First-principles data

r2SCAN+rVV10 run on trigonal Sn3(SO4)2(SeO4)4 (No. 147) finished: energy separation to the next conduction band at the CBM = 0.31 eV, smallest energy separation to the next band among states near the valence band maximum = 0.00 eV, hole effective mass in the lightest direction = 36.58 m₀, largest principal effective mass of holes = 40.71 m₀, energy separation between the VBM and the opposite-spin valence band edge = 0.00 eV, splitting between the top two valence bands at the VBM = 0.08 eV
r2SCAN+rVV10 run on VTe4 (P4/mcc) finished: energy separation to the next conduction band at the CBM = 0.66 eV, smallest energy separation to the next band among states near the valence band maximum = 0.00 eV, hole effective mass in the lightest direction = 0.31 m₀, largest principal effective mass of holes = 14.98 m₀, energy separation between the VBM and the opposite-spin valence band edge = 0.00 eV, splitting between the top two valence bands at the VBM = 0.03 eV
r2SCAN+rVV10 run on monoclinic Ag3BiF6 (No. 14) finished: energy separation to the next conduction band at the CBM = 0.70 eV, smallest energy separation to the next band among states near the valence band maximum = 0.00 eV, hole effective mass in the lightest direction = 1.25 m₀, largest principal effective mass of holes = 17.15 m₀, energy separation between the VBM and the opposite-spin valence band edge = 0.00 eV, splitting between the top two valence bands at the VBM = 0.00 eV
r2SCAN run on BeSiN2 (P212121) finished: energy separation to the next conduction band at the CBM = 0.56 eV, smallest energy separation to the next band among states near the valence band maximum = 0.06 eV, hole effective mass in the lightest direction = 1.86 m₀, largest principal effective mass of holes = 2.64 m₀, energy separation between the VBM and the opposite-spin valence band edge = 0.00 eV, splitting between the top two valence bands at the VBM = 0.43 eV